| crystal | symmetry | case | functional | remark | result |
|---|---|---|---|---|---|
| Mg-Si co-doped h-BN-like AlN (8.33% Mg, 8.33% Si of cation sites), constrained to be planar | - | on a wurtzite-phase (0001) template at +3% epitaxial strain, single quasirandom Al40Mg4Si4N48 supercell | r²SCAN+rVV10 | - | cell volume divided by the number of cation sites 18.88 Å³; axial ratio 1.327; half the trace of the in-plane stress tensor (tensile positive) -14.4 GPa |
| BaZrO3 (perovskite, 8 f.u.) with 1 Al-for-Zr and 1 Ta-for-Zr substitutions | - | lowest arrangement found, stress-free, space group Pm-3m, pseudocubic axes a ≤ b ≤ c, single domain at 0 K and fixed strain | r²SCAN+rVV10 with PBEsol's Born charges and ε∞ | not checked against measurements | large-signal permittivity along c over ±1 MV/cm 48.3; induced dipole moment per unit volume along c in a 1 MV/cm field 4.19 μC cm⁻²; stored energy density ∫E dP from 0 to 1 MV/cm along c 2.06 J/cm³ |
| acid-promoted hydrolysis of the Ti–N linkage in TiF3-NHTi(OH)3, a molecular model of surface-oxidised titanium nitride, by H3O⁺ in the aqueous phase | - | 3 more waters included explicitly, 1 mol dm⁻³ etchant, proceeds by hydrolysis | r²SCAN-D4/SMD//B3LYP-D4 | this method missed its lab check; the change with temperature is unreliable; the metal has fewer neighbors than in many solids, so may react far more easily than its film; the metal may hold too few waters; ωB97M-V's barriers on metals are below measured ones; forms with a further bridge, which can be much lower, were left out | log10 of the Eyring rate constant per bond (s⁻¹) at 80 °C and 1 M etchant 8.2; log10 of the Eyring rate constant per bond (s⁻¹) at 160 °C and 1 M etchant 9.1 |
| GaN (P63mc) with Sn on 1.39% of the N sites (6.1×10²⁰ cm⁻³) | - | periodic array of neutral dopants, at the undoped r2SCAN lattice, no spin-orbit coupling | r2SCAN meta-GGA | not checked against measurements | theoretical centroid of the minority-spin Sn p-derived in-gap level, measured from the valence band maximum 1.51 eV; theoretical lowest energy of the minority-spin Sn p-like state in the forbidden gap, measured from the valence-band maximum 1.26 eV; theoretical maximum energy of the minority-spin Sn p-derived gap states above the VBM 1.69 eV; occupancy of the minority-spin in-gap Sn p level 67 %; Sn character of the minority-spin Sn p level in the band gap 34 % |
| Ni2Si | Pnma, #62 | substitutional Ir on the Ni site, lowest-energy inequivalent site | PBEsol on r²SCAN geometries | not checked against measurements | Ir impurity formation energy, referenced to bulk Ir and bulk Ni 0.16 eV |
| aqueous-phase hydrolytic cleavage of the Ge–H bond of GeH3-H with H3O⁺ as the acid | - | adduct-free direct pathway, 1 M etchant, 3 added explicit waters | ωB97M-V/C-PCM//B3LYP-D4 | this method missed its lab check; ωB97M-V's barriers for Ge and SiGe are far above those from measured etch rates | overall free-energy barrier ΔG‡ (25 °C, largest climb from the reactants or any earlier minimum) 147.5 kJ mol⁻¹; log10 of the Eyring rate constant per bond (s⁻¹) at 25 °C and 1 M etchant -13.0 |
| an As vacancy with added N near the interface of Al2O3 on cation-terminated In0.5Ga0.5As(001) | - | 2.0 Å into the In0.5Ga0.5As from interface 1, the upper cation-terminated (001) face of In0.5Ga0.5As against Al2O3 | HSE06 hybrid DFT | one site in one model; includes a wider rearrangement of the stack; not checked against measurements | Eb(N) at constant q = 0 (vs. free N atom, Eb > 0 means bound) 5.37 eV; binding energy relative to an isolated N atom (positive if bound) with the Fermi level at the valence band maximum of In0.5Ga0.5As 4.66 eV; energy gain on capture of a neutral N atom from vacuum (Fermi level at the centre of the In0.5Ga0.5As gap, positive if exothermic) 4.92 eV; binding energy with respect to free atomic nitrogen for a Fermi level at the In0.5Ga0.5As conduction-band edge (positive means favourable) 5.18 eV |
| reactant complex of the gas-phase ligand exchange Rh(hfac)(CO)2 + AlCl3 → RhCl(CO)2 + Al(hfac)Cl2 | - | singlet; hfac: hexafluoroacetylacetonate | PW6B95-D3(BJ)//ωB97X-D3(BJ) | not checked against measurements | enthalpy relative to the separated reactants at 298 K -76.1 kJ mol⁻¹ |
| cubic diamond (C) | - | Sn substitutional paired with an interstitial H atom, charge +1, nearly C3v symmetry, local vibrational mode: the highest of 2, mainly a stretch of C-H | r2SCAN meta-GGA | - | mode kinetic energy fraction on the defect H 0.93; fractional contribution to the mode kinetic energy from a C neighbour 1.03 Å away from the H of the defect 0.07; angular deviation from ⟨111⟩ of the motion of the hydrogen atom in the defect 1 degrees |
| reaction HfCp2(NH)* + H* → HfCp(NH)* + CpH* on Hf/N-terminated HfN(100) | - | - | harmonic transition-state theory on r²SCAN+rVV10//rev-vdW-DF2 | the same calculation in rev-vdW-DF2 missed its lab check on barriers; the saddle is only one stage's, and another may be higher; the barrier may be far too high, as the path may not begin at the reactant's lowest pose; DFT didn't follow the whole path | log10 of the backward rate constant in site⁻¹ s⁻¹ at 300 °C and unit coverages -1.6 |
| N-incorporated SiO2 on 4H-SiC(11-20) | - | O atom (bonded to 2 Si at 1.59 to 1.74 Å with an angle of 128°; 2.2 Å from the defect's centre; 4.0 Å into the amorphous SiO2 from the interface) at interstitial H (charge -1; 3.5 Å into the amorphous SiO2 from the interface) in a stack | r²SCAN ΔSCF on HSE06 geometries | atoms' shifts narrowly missed their lab check; one small model of the interface | O 1s core-level shift relative to the same atom in the defect-free structure -2.42 eV |
| vapor-phase ligand metathesis of TaHI4 with SiH4 giving TaH2I3 and SiH3I | - | - | CCSD(T)//ωB97X-D3(BJ) | not checked against measurements | enthalpy of reaction at 298 K 64.6 kJ mol⁻¹ |
| Rh | Fm-3m, #225 | freestanding 1.21-nm-thick (110)-oriented thin film, 9 atomic layers thick, top surface covered by an ordered hydrogen overlayer at 9.8 atoms nm⁻², T = 300 K, current ∥ [001] | r2SCAN meta-GGA | not checked against measurements; magnetic here, unlike the bulk, perhaps spuriously; functionals differ widely on its moments | ballistic conductance per unit width at E − EF = -0.2 eV 18.4 G₀/nm; ballistic conductance per unit width at E − EF = -0.1 eV 17.8 G₀/nm; ballistic conductance per unit width at E − EF = +0.1 eV 17.6 G₀/nm; ballistic conductance per unit width at E − EF = +0.2 eV 19.8 G₀/nm |
| amorphous indium-gallium oxide (1:5 In:Ga) | - | O atom (bonded to 3 Ga; 3.99 Å from the defect) at an O vacancy holding two H (charge 0; as two H on metals; the missing O was bonded to 1 In and 2 Ga; nearest metals Ga at 2.0 Å, In at 2.0 Å, Ga at 2.4 Å, Ga at 3.0 Å and Ga at 3.2 Å) | HSE06 on r²SCAN geometries | such values missed their lab check; a learned potential made the glass | ¹⁷O quadrupolar coupling constant C_Q 6.21 MHz |
| amorphous indium-zinc oxide (5:1 In:Zn) | - | O atom (bonded to 4 In; 3.60 Å from the defect) at an O vacancy (charge 0; the missing O was bonded to 2 In and 1 Zn; nearest metals In at 1.2 Å, In at 2.1 Å, Zn at 2.2 Å, Zn at 3.1 Å and In at 3.4 Å) | HSE06 on r²SCAN geometries | such values missed their lab check; a learned potential made the glass | ¹⁷O quadrupolar coupling constant C_Q 3.56 MHz |
| AlCl2–Cl bond-breaking step AlCl3* → AlCl2* + Cl* on Al-terminated RuAl(100) with 2.5 acac nm⁻² preadsorbed | - | 1.61 nm² cell, acac: acetylacetonate | optB88-vdW//rev-vdW-DF2 | the same calculation in rev-vdW-DF2 missed its lab check on clean surfaces' barriers; the saddle has no imaginary mode on a rigid slab; it binds differently on the clean surface; the clean surface's cell may differ in width; the clean surface's value is doubtful | ETS(covered) − ETS(clean), both relative to the gas phase -0.08 eV |
| vapor-phase SiF2 insertion into a bond of CoCl2 producing Co(SiClF2)Cl | - | - | transition-state theory with Eckart tunneling on PBE0-D3(BJ)//ωB97X-D3(BJ) | the same calculation in ωB97M-V missed its lab check on rates; in ωB97M-V at 300 °C it's limited by collisions, so only an upper bound; overstated, as the saddle lies below the reactants; may be far slower at low pressure | log10 of the bimolecular rate constant in cm³/(molecule·s) at 100 °C (high-pressure limit) -9.5; log10 of the bimolecular rate constant in cm³/(molecule·s) at 200 °C (high-pressure limit) -9.4; log10 of the bimolecular rate constant in cm³/(molecule·s) at 300 °C (high-pressure limit) -9.4; log10 of the bimolecular rate constant in cm³/(molecule·s) at 400 °C (high-pressure limit) -9.3 |
| an extra Hf atom in amorphous Hf41Si11N48 | - | relaxed from the largest voids, mean over sites | r2SCAN meta-GGA | this method missed its lab check; a learned potential made the glass; some hops don't start from their lowest state; single hops understate the barrier to diffusion | lowest single-hop migration barrier 1.21 eV; E_sol(TS) of the lowest-barrier hop, ref. bulk Hf 1.42 eV |
| hydroxylated monoclinic HfO2(-111) slab carrying 2.3 bridging and 2.3 terminal OH groups per square nanometer | - | band of the O-H stretch of OH bonded to Mo (one mode per cell) at the reacting site after the step O-MoO2Cl* + H2O → O-MoO2(OH)* + HCl (earlier: MoO2Cl2 binds at O-H and loses Cl as HCl), cell area 1.3 nm² | DFT (PBEsol) | the product may have lower forms | bond length averaged over the stretching bonds 0.973 Å |
| Al(CH3)* on Al/Cu-terminated η2-CuAl(001) (b < c < a) | - | surface cell area 1.23 nm² | rev-vdW-DF2 | not checked against measurements; lies above a mixture of thinner and denser layers in rev-vdW-DF2 | integral formation energy per adsorbate at 4.1 nm⁻², Al(s)/CH4(g)/H2(g) references 0.03 eV |
| amorphous In-Ga oxide (In:Ga = 2:1) | - | nearest metal to an H on metal at an O vacancy holding one H (charge +1) | HSE06 on r²SCAN geometries | such values missed their lab check; a learned potential made the glass; some sites aren't minima in HSE06; some sites include a lasting rearrangement of the glass | mean abs(C_Q) of ⁷¹Ga for 14 sites with Ga as that atom 16.2 MHz; smallest absolute ⁷¹Ga NQCC (C_Q) across 14 sites where that atom is Ga 7.4 MHz; maximum magnitude of C_Q(⁷¹Ga) over 14 such Ga sites 25.2 MHz; ⁷¹Ga NMR C_Q magnitude spread (1σ, 14 sites where that atom is Ga) 6.4 MHz; mean magnitude of the ⁷¹Ga quadrupole coupling constant C_Q over the 7 sites bonded to 3 O and 1 H 20.4 MHz; mean magnitude of the ⁷¹Ga quadrupole coupling constant C_Q over the 6 sites bonded to 4 O and 1 H 12.8 MHz |
| cubic Y2O3 | - | substitutional Al on the Y site paired with substitutional Al on the Y site, charge 0, C1 symmetry, local vibrational mode: the 2nd highest of 3, mainly a stretch of O-Al | r2SCAN meta-GGA | its lab check passed, but had no case like this; the structure may be metastable in r2SCAN; may lie within the host's longitudinal optical band | harmonic wavenumber 648 1/cm; harmonic wavenumber after ¹⁶O → ¹⁸O isotopic substitution of one oxygen atom 1.83 Å from the defect's aluminum 632 1/cm |
| α-Al2O3 | R-3c | Cd on Al's site, charge -1 | HSE06 (partly with r²SCAN force constants) + T-matrix | not checked against measurements; the defect's scattering is probably a little low; a charged defect's resonance can depend on the cell's size | lowest resonance frequency of phonon scattering from scattering phase shifts, sharp and broad resonances alike 3.4 THz |
| amorphous Si28B6P4O75 (BPSG, 3 B : 2 P : 14 Si) | - | reaction Si-O + HCl → Si-Cl + H-O of one molecule with one Si-O bond, for one 1.61 Å Si–O bond chosen for its low-energy transition state, attacked Si coordinated by 4 O, leaving O by 2 Si, Si–O–Si angle 140° | PBE0-D3(BJ) on r²SCAN+rVV10 geometries | the glass is a bond-switching model; the attacked bond doesn't fully break | theoretical Γ-point electronic gap of the cell in the reaction's final state 6.68 eV |